First-principles data

formula & system & method & remark & shortest bond length Cl-Zn (to the surface) [Å] & longest bond length Cl-Zn (to the surface) [Å] & height above the adsorbate-free surface's top heavy atom [Å] \\
\hline
fluorinated wurtzite ZnO(10-10), with 11.9 F per nm² & Cl atom (bonded to 2 Zn of the surface) of reacted HfCl4 (split into Cl3Hf (on F, O and Zn) and Cl (on Zn)), at a coverage of 0.75/nm² & r2SCAN+rVV10 & the surface is metastable, as it has a lower form; other products may be lower & 2.26 & 2.30 & 0.5 \\